Computed values

W3GeSi5 (space group Fmm2), at 8 GPa
functional: r2SCAN
lattice parameter along the a axis: 4.519 Å
cell length b: 13.55 Å
cell length c: 7.789 Å
calculated density: 10.64 g/cm^3
mean NN distance: 2.570 Å
d_min(Si–first shell): 2.556 Å

SeTe (space group No. 74)
functional: BLYP
remark: doubtful: it includes the strain energy of another functional's geometry
ΔE relative to the P4/mmm configuration: 3.047 meV per atom

MoSSeTe2W (space group No. 156)
functional: PBEsol
m_h* (harmonic average over directions): 0.953 mₑ

MgCd4Te5 (magnesium cadmium telluride) (space group No. 44), (010) biaxial strain, ε = +3.6%
functional: PBE
volume per atom: 37.4 Å^3/atom

Mo2Se3Te (space group No. 156), P3m1 ordered phase, 15% dissimilar pairs
functional: PET-OMat-S+D3(BJ) (machine-learned potential)
volume per atom: 20.8 Å^3/atom

BaCaCr2O6 (space group P4/mmm), spins ferromagnetic
functional: PBEsol
calculated E_gap: 0.00 eV

Pt3Cd3Ga2 (space group Pmm2), +1.6% uniaxial strain along [001], other dimensions held
functional: PBE
mean NN distance: 2.628 Å
d_min(Ga–first shell): 2.428 Å
longest Ga–X distance (X = first-shell neighbor): 2.951 Å

O4SiZr (space group No. 216)
functional: PBE
calculated min. direct gap: 4.910 eV

Cd3Mg2Se4Te (space group No. 8)
functional: PET-OMat-S (machine-learned potential)
enthalpy of formation: -0.81 eV per atom

La2MnFeSi2 (space group P-4m2)
functional: SevenNet-l3i5 (machine-learned potential)
compression modulus: 61 GPa

C2Ge2PbSi3 (space group No. 35), -3% uniaxial strain parallel to [001]
functional: GFN1-xTB (tight binding)
volume per atom: 17.1 Å^3/atom

calcite CaCO3 (space group R-3c)
functional: r2SCAN
calculated min. direct gap: 5.828 eV

Fe3Ni3Si2 (iron nickel silicide) (space group No. 47), (100) biaxial strain, ε = -1%
functional: PBEsol
N(E) within ~0.2 eV of E_F: 0.676 states/eV per atom
DOS spin polarization near E_F: -58.47 %
maximum site-projected spin moment: 2.058 μB

Cd4Mg3SeTe6 (space group No. 8)
functional: LAK
remark: doubtful: it includes the strain energy of another functional's geometry
enthalpy of formation: -0.78 eV per atom

Ti2CrN3 (space group Immm)
functional: PBEsol
volume per atom: 9.0 Å^3/atom

Pd2CoNiGe2 (palladium cobalt nickel germanide) (space group No. 187), in the unit cell of Pd2PtNiGe2
functional: LDA
calculated E_gap: 0.00 eV